First-principles data

* hydroxylated monoclinic ZrO2(-111) surface (4.5 bridging OH/nm²), surface Zr atom (bonded to 6 O, and to O of the adsorbate; 1.6 Å below the adsorbate-free surface's top heavy atom) beside reacted tBuCOOH (split into C5H9O2 (on Zr) and H (on O)), surface concentration Γ = 0.75 nm⁻²: r2SCAN on r2SCAN+rVV10 geometries (remark: other products may be lower) Bader charge of Zr (ground state) 2.66 e, Bader charge of Zr (with the core hole, counting its charge) 2.72 e